Simulation summary

| crystal | space group | system | functional | remark | result |
|---|---|---|---|---|---|
| tetragonal SnAu2Ca2 | P4/mbm, #127 | - | r²SCAN | - | main component V_zz of the EFG tensor at Au 27.7 ×10²¹ V/m²; EFG asymmetry parameter η at the Au site 0.10 |
| Ge3As2Te6 | R3m | - | HSE06 with spin–orbit coupling | - | intrinsic S at T = 300 K (DOS scattering model) 31 μV K⁻¹ |
| orthorhombic AlGa2PtSc3Ge2 | Amm2, #38 | - | r²SCAN | - | main component V_zz of the EFG tensor at Pt 3.43 ×10²¹ V/m²; EFG asymmetry parameter η at the Pt site 0.67 |
| O0.6667Hf0.1667Si0.1667 glass | - | Ag_i defect, site average | r²SCAN | the same calculation in HSE06 failed its lab check; a learned potential made the glass | E(+2/+1) - E_VBM -0.09 eV; E(+1/0) - E_VBM 3.84 eV; acceptor ionization energy (0/-1) 3.38 eV; E(+1/-1) - E_VBM 3.61 eV |
| La2Pd4AuSn3 | P-4m2 | - | r²SCAN | - | main component V_zz of the EFG tensor at Au 16.0 ×10²¹ V/m²; EFG asymmetry parameter η at the Au site 0.00 |
| skutterudite iridium triarsenide | - | - | GW (G₀W₀@r2SCAN) | - | calculated direct band gap 0.65 eV; Z(VBM) 0.77; quasiparticle weight at the conduction band minimum 0.75; calculated E_gap with SO coupling 0.68 eV; calculated lowest direct energy gap with spin–orbit effects 0.68 eV |
| orthorhombic magnesium tetraboride | Pnma, #62 | V_B defect, crystallographic site 8d, x/a = 0.13, y/b = 0.06, z/c = 0.44 | HSE06 | further charges may be stable | E(-1/-2) - E_VBM 0.31 eV; E_CBM - E(-1/-2) 0.36 eV; E(-2/-3) - E_VBM 0.63 eV; E_CBM - E(-2/-3) 0.04 eV |
| Y2Co2Si | C2/c | - | r2SCAN with spin–orbit coupling | - | m_orb(Y) for M ∥ [1 0 −1] -0.003 μB; m_orb(Co) for M ∥ [1 0 −1] 0.051 μB; orbital magnetic moment of yttrium with spins along [0.73 0 1] -0.007 μB; orbital magnetic moment of cobalt with spins along [0.73 0 1] 0.053 μB |
| beta-GaSe | P63/mmc | electrons | HSE06 with spin–orbit coupling | - | Seebeck coefficient (1e+21 cm⁻³ doping, 900 K) -128 μV K⁻¹ |
| Na2Ir(OH)6 | P-1 | - | r2SCAN+rVV10 | - | calculated E_gap with SO coupling 0.71 eV |
| monoclinic IrCa2Sr2O6 | C2, #5 | - | r²SCAN | - | main component V_zz of the EFG tensor at Ir -29.1 ×10²¹ V/m²; EFG asymmetry parameter η at the Ir site 0.48; size of the Ir NMR quadrupolar coupling C_Q 574 MHz; highest Ir NQR frequency 298 MHz |
| orthorhombic Al3Au2IrZrHf2 | Amm2, #38 | Mössbauer signal from 197Au nuclei | r²SCAN | - | gold quadrupole splitting Δ -1.17 mm/s; main component V_zz of the EFG tensor at Au -10.9 ×10²¹ V/m²; EFG asymmetry parameter η at the Au site 0.24 |